{"formula": "C₆H₈N₈O₈", "sg": "C2/m", "xc": "rVV10", "hole effective mass (harmonic mean over directions) [m₀]": 1.260}
{"formula": "C6H3Cl2NO2", "sg": "P21/m", "case": "at 6 GPa", "xc": "r2SCAN+D4", "remark": "doubtful", "hole effective mass (harmonic mean over directions) [m₀]": 3.239}
{"formula": "Ba2PbTiO6", "sg": "Fm-3m", "case": "+1% biaxial strain in the (001) plane", "xc": "GLLB-SC", "remark": "doubtful", "hole effective mass (harmonic mean over directions) [m₀]": 1.563}
{"formula": "TiCsSe₂", "sg": "C2/c", "case": "(100) biaxial strain, ε = -2%", "xc": "DFT-r2SCAN", "remark": "doubtful", "hole effective mass (harmonic mean over directions) [m₀]": 4.221}
{"formula": "C₁₂H₈AgN₅O₃", "sg": "C2", "xc": "r2SCAN+D3(BJ)", "remark": "doubtful", "hole effective mass (harmonic mean over directions) [m₀]": 4.004}
{"formula": "SnCdCu₂SeS₃", "sg": "P1", "case": "using the Cu₂CdGeSeS₃ cell parameters", "xc": "DFT-r2SCAN", "hole effective mass (harmonic mean over directions) [m₀]": 0.213}
{"formula": "Nb₂Pb₄O₉", "sg": "P6₃/m", "xc": "DFT (LDA)", "hole effective mass (harmonic mean over directions) [m₀]": 1.300}
{"formula": "Au₂BeSiTeSe₃", "sg": "P1", "xc": "BEEF-vdW", "hole effective mass (harmonic mean over directions) [m₀]": 0.268}